Computed values

Calculations on intermetallic CoNiGa$_{2}$ [P4/mmm, tetragonal] with RPA@PBEsol (remark: doubtful: it includes the strain energy of another functional's geometry) yield a formation energy of -0.30 eV/atom.
With DFT-PBEsol, we obtain for ZnSc$_{2}$SeTe$_{3}$ [P1, triclinic] a static dielectric constant of 11.6.
Calculations on the yttrium indium gallium selenide Y$_{4}$In$_{3}$GaSe$_{2}$ [Pm, monoclinic] (ε_[010] = +1.6%, uniaxial) with DFT-PBEsol (remark: without LO-TO splitting) yield a highest zone-center phonon frequency of 229 cm-1.
Calculations on the barium fluoride Ba$_{2}$F$_{5}$ [Ibam, orthorhombic] with DFT-PBEsol yield a formation energy of -3.31 eV/atom.